orthorhombic perovskite ScAlO3 was studied in r2SCAN meta-GGA, where its clamped-ion dielectric permittivity ε(∞) equals 4.11, its wavenumber of the lowest optical phonon at the Γ point equals 151 cm^-1 and its maximum phonon frequency ω_max at Γ (with NAC) equals 811 cm^-1.

Tl4WO5 in I4 was studied in r2SCAN meta-GGA, where its clamped-ion dielectric permittivity ε(∞) equals 6.98, its wavenumber of the lowest optical phonon at the Γ point equals 39 cm^-1 and its maximum phonon frequency ω_max at Γ (with NAC) equals 770 cm^-1.